Calculated properties

SiH2(NEt2)2 adsorbed on bare Si(100), with buckled dimers (p(2×2)) (coverage 0.42 per nm², reacted: split into SiC4H12N (on Si) and C4H10N (on Si), 1 Si-N bond opened) was studied in ωB97M-V//r2SCAN+rVV10 (remark: the same calculation in r2SCAN+rVV10 missed its lab check; other products may be lower), where its energy of reactive adsorption from the gas phase, negative for exothermic adsorption equals -3.48 eV. Within rev-vdW-DF2//r2SCAN+rVV10, CF/α-quartz SiO$_2$(0001), geminal silanol density 9.7 nm⁻² (coverage 0.70 per nm², reacted: CHOF (with OH from the surface, on Si)) (remark: the same calculation in r2SCAN+rVV10 missed its lab check; other products may be lower) is found to have an energy of reactive adsorption from the gas phase, negative for exothermic adsorption of -1.79 eV. trisilylamine adsorbed on fluorinated monoclinic HfO2(001), with 7.6 bridging F per nm² (coverage 0.95 per nm², reacted: split into Si2NH6 (on Hf) and SiH3 (on O), 1 Si-N bond opened) was studied in r2SCAN+rVV10 (remark: not checked against measurements; one of several forms of this termination; the surface is metastable, as it has a lower form; other products may be lower), where its energy of reactive adsorption from the gas phase, negative for exothermic adsorption equals -1.29 eV.